Computed values

Sn5Ge4Si3 (Cm), neutral Ge vacancy defect (next to 2 Ge and 2 Si), 36-site supercell
functional: r²SCAN
average outward displacement of the defect's nearest neighbors: -0.631 Å
maximum displacement of a host atom from its unrelaxed position: 2.426 Å

BaOs4Sb12 (Im-3), neutral Sb-on-Os antisite, 34-atom cell
functional: r²SCAN
average outward displacement of the defect's nearest neighbors: 0.265 Å
maximum displacement of a host atom from its unrelaxed position: 0.276 Å

Ti4Rh3 (R-3), neutral Ti vacancy defect (next to 7 Rh and 1 Ti), 28-site supercell
functional: r²SCAN
average outward displacement of the defect's nearest neighbors: -0.003 Å
maximum displacement of a host atom from its unrelaxed position: 0.117 Å

CoNi5S8 (I-4m2), neutral Ni vacancy defect (4-fold site), 28-site supercell
functional: r²SCAN
average outward displacement of the defect's nearest neighbors: 0.057 Å
maximum displacement of a host atom from its unrelaxed position: 0.058 Å

hexagonal MnFeP (P-62m), neutral P-on-Fe antisite, 27-atom cell
functional: r²SCAN
average outward displacement of the defect's nearest neighbors: 0.191 Å
maximum displacement of a host atom from its unrelaxed position: 0.247 Å

La2YFe9 (R-3m), neutral Fe vacancy defect (site 2 of 3), 36-site supercell
functional: r²SCAN
average outward displacement of the defect's nearest neighbors: -0.075 Å
maximum displacement of a host atom from its unrelaxed position: 0.173 Å

Ba5Ga2Sb (Fmmm), neutral Sb vacancy defect, 32-site supercell
functional: r²SCAN
average outward displacement of the defect's nearest neighbors: 0.051 Å
maximum displacement of a host atom from its unrelaxed position: 0.251 Å

In5GaSb6 (P2), neutral In vacancy defect (site 3 of 3), 24-site supercell
functional: r²SCAN
average outward displacement of the defect's nearest neighbors: -0.238 Å
maximum displacement of a host atom from its unrelaxed position: 0.322 Å

Zr6NbMoC8 (C2/m), neutral C vacancy defect (site 2 of 4), 48-site supercell
functional: r²SCAN
average outward displacement of the defect's nearest neighbors: 0.107 Å
maximum displacement of a host atom from its unrelaxed position: 0.115 Å

Sr6IrPt (P-31c), neutral Sr antisite on the Pt site, 32-site supercell
functional: r²SCAN
average outward displacement of the defect's nearest neighbors: 0.487 Å
maximum displacement of a host atom from its unrelaxed position: 2.105 Å

LaCuGa (P31m), neutral Cu vacancy defect (next to 3 Ga and 6 La), 27-site supercell
functional: r²SCAN
average outward displacement of the defect's nearest neighbors: -0.007 Å
maximum displacement of a host atom from its unrelaxed position: 0.149 Å

BaAlGeF (P4/nmm), neutral F vacancy, 32-atom cell
functional: r²SCAN
average outward displacement of the defect's nearest neighbors: 0.173 Å
maximum displacement of a host atom from its unrelaxed position: 0.192 Å

SrCuMnSe3 (Cmcm), neutral Se vacancy (3-fold site), 36-atom cell
functional: r²SCAN
average outward displacement of the defect's nearest neighbors: 0.635 Å
maximum displacement of a host atom from its unrelaxed position: 1.155 Å

HfNb2Ti3C6 (C2/m), neutral C vacancy (site 2 of 2), 36-atom cell
functional: r²SCAN
average outward displacement of the defect's nearest neighbors: 0.098 Å
maximum displacement of a host atom from its unrelaxed position: 0.113 Å

PdAu3Cu3Sn5 (Cm), neutral Sn vacancy defect (site 1 of 5), 36-site supercell
functional: r²SCAN
remark: doubtful: a label or description may not fit the structure that was computed
average outward displacement of the defect's nearest neighbors: -0.423 Å

K2Zn3O4 (C2/c), neutral O vacancy defect (site 1 of 2), 36-site supercell
functional: r²SCAN
average outward displacement of the defect's nearest neighbors: -0.167 Å
maximum displacement of a host atom from its unrelaxed position: 0.273 Å